First-principles data

PBEsol on HSE06 geometries run on ferroelectric orthorhombic HfO2, fluorine atom occupying an oxygen lattice site, charge 0, spin 1/2, on the O site with 3 Hf at a mean 2.10 Å, about C1 symmetry, nucleus: O with 3 Hf at 2.03 to 2.17 Å, 2.17 Å from the atom with the most spin (remark: this charge is never the stable one; the electron may be partly the host's own) finished: ¹⁷O A_iso = -10.1 MHz, A_dip(¹⁷O) (A∥ = A_iso + 2A_dip) = -4.78 MHz, quadrupolar coupling constant χ of oxygen-17 = 1.60 MHz, net spin within the atom's Voronoi cell = 0.064 electrons
DD-PBE0 on HSE06 geometries run on α-Al2O3, germanium atom occupying an aluminum lattice site, charge 0, spin 1/2, about C3 symmetry, nucleus: O with 3 Al at 1.85 to 1.97 Å and 1 Ge at 2.12 Å, 2.12 Å from the atom with the most spin, mean of 3 alike (remark: this charge is never the stable one) finished: ¹⁷O A_iso = -55.2 MHz, A_dip(¹⁷O) (A∥ = A_iso + 2A_dip) = -10.2 MHz, quadrupolar coupling constant χ of oxygen-17 = 2.36 MHz, net spin within the atom's Voronoi cell = 0.061 electrons
PBEsol on HSE06 geometries run on quartz (SiO2) in P3221, No. 154, phosphorus atom occupying a silicon lattice site neighboring an arsenic atom occupying a silicon lattice site, charge -1, spin 1/2, about C1 symmetry, nucleus: O with 2 Si at 1.61 to 1.64 Å, 3.19 Å from the atom with the most spin (remark: this charge is never the stable one) finished: ¹⁷O A_iso = -11.0 MHz, A_dip(¹⁷O) (A∥ = A_iso + 2A_dip) = -3.62 MHz, quadrupolar coupling constant χ of oxygen-17 = -5.15 MHz, net spin within the atom's Voronoi cell = 0.040 electrons